DFT results

When interstitial B at the metastable form of the coincidence interface of Si-terminated NiSi2(111) with N-terminated TiN(111) (one solute atom per 0.88 nm², matched at 7:12 surface cells, rotated by 10.9°, TiN strained by -2.8% and -2.8%) is calculated with DFT (PBEsol) (remark: not checked against measurements; an idealized interface, with no sites tried inside the TiN; the clean interface may be only metastable), the E_seg at the most stable site, relative to a bulk NiSi2 interstitial site (negative = bound) is -3.76 eV.
When a carbon-for-boron substitution next to a nitrogen vacancy in cubic boron nitride (charge +1, spin 1/2, about C3v symmetry, nucleus: B with 3 N at 1.52 to 1.54 Å, 2.75 Å from the atom with the most spin, mean of 3 alike) is calculated with r2SCAN on HSE06 geometries, the ¹¹B quadrupolar coupling constant CQ is 1.78 MHz and the ∫(ρ↑ − ρ↓) dV over the atom's Voronoi cell is 0.073 electrons.
We ran DFT (PBEsol) on germanium diffusing interstitially in cubic gallium(III) phosphide (path: the lowest for long-range travel, charge +2) (remark: a rival form or path lies close; not checked against measurements) and found that its minimum eigenvalue of ΔPij = Pij(saddle) − ⟨Pij(ground state)⟩, averaged over orientations, P being the elastic dipole tensor (positive for expansion) is -3.8 eV, its middle eigenvalue of ΔP = P_saddle − ⟨P_ground state⟩, with ⟨ ⟩ the average over orientations (positive for lattice expansion) is -1.8 eV and its largest principal value of the saddle-point elastic dipole tensor relative to the orientationally averaged ground-state dipole tensor (positive for lattice expansion) is 8.8 eV.
We ran hybrid DFT (HSE06) on oxygen vacancy near the HfO2/GaN(0001) interface (Ga-face (0001) GaN/a-HfO2 interface 1, site 0.8 Å into the HfO2, bonded to 1 Ga + 2 Hf) (remark: one site in one model) and found that its net spin magnetic moment in charge state -1 is 1 μB, its shortest interatomic distance across the vacant site, Ga-Hf, for charge state q = -1 is 2.93 Å and its Hirshfeld spin population of the most spin-polarized atom, Hf, charge state -1 is 0.41 μB.